Calculated properties

CsMg<sub>3</sub>ZnPAs<sub>2</sub> (Pmm2, orthorhombic), -1.5% (010) biaxial strain, out-of-plane dimension fixed by PBEsol => electron effective mass m* 0.30 m₀
BaB<sub>2</sub>HfO<sub>6</sub> (R-3, rhombohedral) by WC => electron effective mass m* 1.11 m₀
C8H22N2O20 (P-1), at 3 GPa by HSE06+D3(BJ) (remark: doubtful) => electron effective mass m* 6.26 m₀
BaCaNH (P6<sub>3</sub>mc, hexagonal), +2.4% uniaxial deformation along [0001] by vdW-DF-cx => electron effective mass m* 3.15 m₀
C<sub>8</sub>H<sub>7</sub>ClO<sub>2</sub>Ru (P-1, triclinic) by r²SCAN+D3(BJ) (remark: doubtful: the cell isn't fully relaxed) => electron effective mass m* 3.27 m₀
YAlGeO<sub>5</sub> (Pbam, orthorhombic), +3% (010) biaxial strain by r2SCAN => electron effective mass m* 0.45 m₀
CSe2 (Pbcn) by PBEsol+D3 (remark: doubtful) => electron effective mass m* 0.86 m₀
La2Zr2O7 (Fd-3m) by LDA => electron effective mass m* 0.93 m₀
C<sub>3</sub>H<sub>9</sub>ISn (P2<sub>1</sub>/m, monoclinic) by HLE17 (remark: doubtful) => electron effective mass m* 1.17 m₀
MgIn2SiO6 (R-3) by r²SCAN+rVV10 => electron effective mass m* 0.31 m₀
Ga<sub>4</sub>Al<sub>4</sub>Te<sub>3</sub>SeS<sub>4</sub> (P3m1, trigonal), -4.5% uniaxial deformation along [11-20] by HSE06+D3 => electron effective mass m* 0.54 m₀
α-cristobalite germanium dioxide by PBEsol => electron effective mass m* 0.45 m₀
C<sub>6</sub>H<sub>4</sub>F<sub>4</sub>Br<sub>2</sub>Bi<sub>2</sub> (P-1, triclinic) by HSE06+D3 (remark: doubtful) => electron effective mass m* 1.91 m₀
wurtzite ZnO (P63mc) by HSE06 => electron effective mass m* 0.24 m₀ [experiment: electron mass 0.27 m_e (hexagonal, 300 K)]
Pb<sub>2</sub>Mg<sub>5</sub>S<sub>4</sub>Se<sub>3</sub> (R3m, rhombohedral) by PBEsol => electron effective mass m* 0.94 m₀
RbHg<sub>2</sub>ScTe<sub>4</sub> (I222, orthorhombic) by PBEsol => electron effective mass m* 0.48 m₀
Rb4CdAs2 (R-3m) by r2SCAN => electron effective mass m* 0.26 m₀
boron phosphide (P6<sub>3</sub>/mmc, hexagonal), -0.75% (0001) biaxial strain by HLE17 (remark: doubtful) => electron effective mass m* 0.32 m₀ [experiment: unstrained BP (zincblende, F-43m): electron mass 0.67 m_e (300 K)]
LiTiPtGa (F-43m, cubic) by HSE12s => electron effective mass m* 3.08 m₀
MgMn4Se2Te3 (I-4m2) by r2SCAN => electron effective mass m* 3.11 m₀
WInO<sub>4</sub> (P-3m1, trigonal), -3% (10-10) biaxial strain, out-of-plane dimension fixed by r2SCAN => electron effective mass m* 1.89 m₀
C8H12 (C2/c) by LDA (remark: doubtful) => electron effective mass m* 2.84 m₀
C<sub>18</sub>H<sub>10</sub>Te<sub>2</sub> (P2<sub>1</sub>/c, monoclinic) by r²SCAN+D3(BJ) => electron effective mass m* 3.49 m₀
TlAuCdS2 (P2/c), on the lattice of TlAgCdS2 by PBEsol => electron effective mass m* 0.34 m₀